When a neutral Se vacancy in CuSeO4 (C2/c) (36-atom cell, from the pure elements) is calculated with PBEsol (remark: doubtful), the formation energy E_f is 3.5 eV.
When a (112̄0)-oriented surface of BaSrPtSi (R3m, No. 160) (8.5 Å film) is calculated with r²SCAN, the calculated energy gap is 0.0 eV.
When Sb_Se (next to 1 Cu) in CsLa₂CuSe₄ (Cmcm, No. 63) (1 in 16) is calculated with BEEF-vdW, the calculated widest band gap in the vicinity of the Fermi level is 0.718 eV and the calculated energy gap between occupied and unoccupied states is 0.069 eV.
We ran PBEsol on a (110)-cut slab of Fe₂Ge (about 11 Å thick) and found that its magnetic moment is 1.5 μ_B/atom.
When Ca2Rh4Sn3Sb (P-4m2) is calculated with MVS, the near-Fermi-level density of states (DOS, window half-width ≈ 0.4 eV) is 0.476 states/eV per atom.
When Ta₂Nb₂Ir₅ (Immm, No. 71) is calculated with rVV10 (remark: doubtful: it includes the strain energy of another functional's geometry), the heat of formation is -0.5 eV atom⁻¹.
When a (010)-cut slab of PdNiSn (about 9 Å thick (on the ordered crystal's own axes), with Au for the outermost Pd) is calculated with GAM, the calculated energy gap is 0.0 eV.
We ran vdW-DF-cx on neutral Al_In in ordered In₀.₅Ga₀.₁₂₅Al₀.₃₇₅Sb (Fmm2, No. 42) (32-atom cell) and found that its calculated widest band gap in the vicinity of the Fermi level is 0.317 eV and its calculated energy gap between occupied and unoccupied states is 0.317 eV.
We ran HSE06 on Se substituting for S (next to 4 Mg) in Mg2HgZnS4 (R3m) (6.25% Se) and found that its calculated widest band gap in the vicinity of the Fermi level is 2.083 eV and its calculated energy gap between occupied and unoccupied states is 2.083 eV.
We ran HSE06 on Ge_Sb (site 2 of 2) in ordered InP₀.₅Sb₀.₅ (P1, No. 1) (1 in 9) and found that its calculated widest band gap in the vicinity of the Fermi level is 0.402 eV and its calculated energy gap between occupied and unoccupied states is 0.000 eV.
We ran HSE06 on Au_In in indium monotelluride (InTe) (Fm3̄m, No. 225) (1 in 16) and found that its near-Fermi-level density of states (DOS, window half-width ≈ 0.4 eV) is 0.359 states/eV per atom.
We ran AM05 on dihafnium sulfide (Hf₂S) (P3̄m1, No. 164) and found that its near-Fermi-level density of states (DOS, window half-width ≈ 0.4 eV) is 0.314 states/eV per atom.
We ran rev-vdW-DF2 on WMoRu4Ir2 (Amm2) and found that its near-Fermi-level density of states (DOS, window half-width ≈ 0.4 eV) is 0.710 states/eV per atom.
We ran r²SCAN+D3(BJ) on Cd substituting for Ti in geikielite (MgTiO3) (R-3) (12.5% Cd) and found that its total spin magnetic moment of the cell is 2 Bohr magnetons and its largest single-site spin moment (m_max) is 0.362 Bohr magnetons.
When a (101)-oriented surface of MoCo₃Al₂ (P4/mmm, No. 123) (5.2 Å film) is calculated with HSE06 (remark: doubtful: it includes the strain energy of another functional's geometry), the surface energy per unit area is 3.0 J/m².
We ran PBEsol on the (001) surface of TiNb5Mo6 (Immm) (20.3 Å film) and found that its work function Φ is 4.6 eV.